Calculated properties

- Sc4Al2O (space group I4/mmm): r2SCAN degree of elongation of the equilibrium particle shape 1, ECS flatness 1.53, proportion of the equilibrium particle surface occupied by the dominant facet type 35 %, ⟨γ⟩_Wulff 1.18 J m-2, energy of formation of a 5 nm nanocrystal -0.948 eV per atom, sphericity (Wulff construction) 0.92
- BaGaF5 (space group P212121): r2SCAN degree of elongation of the equilibrium particle shape 1.1, ECS flatness 1.021, proportion of the equilibrium particle surface occupied by the dominant facet type 58 %, ⟨γ⟩_Wulff 0.39 J m-2, energy of formation of a 5 nm nanocrystal -3.479 eV per atom, sphericity (Wulff construction) 0.83